H-terminated Ge(111) (one H per surface Ge atom), etch step (*Ge)GeBr3 + HF(g) + H2O(g) → *GeH + GeBr3F(g) + H2O(g) (HF breaking the last Ge-Ge back bond, with H2O as the proton's relay), 1.25 nm² cell by transition-state theory on HSE06-D3(BJ)//r²SCAN+rVV10 with a ωB97M-V cluster correction (remark: r2SCAN+rVV10 missed its lab check on barriers; a lower path may exist) → log10 of the rate constant in s⁻¹ for reaction from the adsorbed state at 25 °C -35.7, log10 of the rate constant in s⁻¹ for reaction from the adsorbed state at 250 °C -15.5, log10 of the rate constant in s⁻¹ for reaction from the adsorbed state at 600 °C -4.7
a-SiO₂ surface at a coverage of 4.1 F nm⁻², etch step (*O)2SiF2 + HF(g) + NH3(g) → (*O)SiF3 + *OH + NH3(g) (HF breaking the Si-O back bond, with NH3 as the proton's relay; once the site has reacted with 1 HF), at the Si that starts bonded to F at 1.56, F at 1.57, O at 1.60 and O at 1.60 Å, whose 1.60 Å bond breaks, 1.45 nm² cell by transition-state theory on r²SCAN+rVV10 (remark: this method missed its lab check on barriers; one patch of a glass that a learned potential made; one site of one small amorphous model; the products lie above the transition state; the surface is metastable, as it has a lower form) → log₁₀ k at 25 °C from an intermediate, k in s⁻¹ 9.8, log₁₀ k at 250 °C from an intermediate, k in s⁻¹ 11.5
otherwise Cl-covered Si(001)-2×1, reaction F* + H* → HF(g) (recombinative desorption) at the two atoms of one dimer (Si-F and Si-H), 2.36 nm² cell by transition-state theory on HSE06-D3(BJ)//r²SCAN+rVV10 (remark: r2SCAN+rVV10 missed its lab check on barriers; the products lie above the transition state; the saddle may be that of another motion) → barrier-crossing rate constant at 400 °C expressed as log10(k/s⁻¹) -6.4, barrier-crossing rate constant at 600 °C expressed as log10(k/s⁻¹) -1.6, barrier-crossing rate constant at 800 °C expressed as log10(k/s⁻¹) 1.4, barrier-crossing rate constant at 1000 °C expressed as log10(k/s⁻¹) 3.4
chlorinated monoclinic HfO₂(-111) at 2.3 terminal plus 6.9 bridging Cl per nm², etch step *HfCl2 + *O + HF(g) + HF(g) → *HfCl2-F + *O-H + HF(g), where F is shared with Hf (HF splitting its H-F bond over HfCl2 and O, with a second HF as the proton's relay), at a site where one Hf atom starts bonded to O at 1.98, O at 2.03, O at 2.06, O at 2.17, O at 2.31, Cl at 2.42, Cl at 2.73 Å, 1.31 nm² cell by transition-state theory on r²SCAN+rVV10 (remark: not checked against measurements; a higher saddle may lie on the way; includes the strain of a crowded layer) → log10 of the rate constant (s⁻¹) from the adsorbed state at 25 °C -8.9, log10 of the rate constant (s⁻¹) from the adsorbed state at 250 °C -0.7, log10 of the rate constant (s⁻¹) from the adsorbed state at 600 °C 3.6
La₂O₃ (0001) (hexagonal, hydroxylated, 10.0 OH/nm²), reaction O-H* + WF6 → O-WF5* + HF (first ligand exchange), 1.20 nm² cell by transition-state theory on rev-vdW-DF2//r²SCAN+rVV10 (remark: r2SCAN+rVV10 missed its lab check on barriers; a higher saddle may lie on the way; a more strongly bound state lies off this path; other bonds change too) → log10 of the rate constant in s⁻¹ from the adsorbed state at 100 °C -0.6, log10 of the rate constant in s⁻¹ from the adsorbed state at 200 °C 1.9, log10 of the rate constant in s⁻¹ from the adsorbed state at 300 °C 3.5, log10 of the rate constant in s⁻¹ from the adsorbed state at 400 °C 4.5
otherwise clean GaN(10-10) surface, reaction GaCl2* → GaCl* + Cl* (decomposition of an adsorbed fragment; the group's Cl moves to a surface N atom that is two bonds from its site, and its Ga atom bonds to a surface Ga atom that is three or more bonds from its site) at two bonded surface atoms (Ga-H and N-GaCl2), 1.32 nm² cell by transition-state theory on HSE06-D3(BJ)//r²SCAN+rVV10 (remark: r2SCAN+rVV10 missed its lab check on barriers; a higher saddle may lie on the way; a spin crossing wasn't calculated; the surface rearranged as it relaxed) → decadic logarithm of the kinetic constant for passing over the barrier, k in s⁻¹, at 700 °C -2.4, decadic logarithm of the kinetic constant for passing over the barrier, k in s⁻¹, at 900 °C 0.3, decadic logarithm of the kinetic constant for passing over the barrier, k in s⁻¹, at 1100 °C 2.2
hydroxylated α-Al₂O₃(0001) surface bearing 15.3 bridging OH per nm², reaction O-H* + (O)2SiH2* → (O)3SiH* + H2 (later ligand exchange; following O-H* + SiH2Cl2 → O-SiH2Cl* + HCl and then O-H* + O-SiH2Cl* → (O)2SiH2* + HCl; the grafted Si is bonded to two O of the surface), 1.37 nm² cell by transition-state theory on HSE06-D3(BJ)//r²SCAN+rVV10 (remark: r2SCAN+rVV10 missed its lab check on barriers) → barrier-crossing rate constant at 100 °C expressed as log10(k/s⁻¹) -3.5, barrier-crossing rate constant at 200 °C expressed as log10(k/s⁻¹) -0.1, barrier-crossing rate constant at 300 °C expressed as log10(k/s⁻¹) 2.1, barrier-crossing rate constant at 400 °C expressed as log10(k/s⁻¹) 3.6
(0001) surface of β-Si₃N₄ terminated by OH (6.0 nm⁻²) and NH (6.0 nm⁻²), etch step (*N)2(*NH)Si(OH) + HF(g) + NH3(g) → (*N)2SiF(OH)···*NH2 + NH3(g) (HF adding across the Si-N back bond (to *NH), with NH3 as the proton's relay), 1.50 nm² cell by transition-state theory on r²SCAN+rVV10 (remark: this method missed its lab check on barriers; a higher saddle may lie on the way; a lower path may exist; a proton is already shared or passed in the adsorbed state; the products lie above the transition state; the saddle covers only a later part of the step; the surface is metastable, as it has a lower form) → log10 of the rate constant in s⁻¹ for reaction from the adsorbed state at 25 °C -14.8, log10 of the rate constant in s⁻¹ for reaction from the adsorbed state at 250 °C -2.8, log10 of the rate constant in s⁻¹ for reaction from the adsorbed state at 600 °C 3.6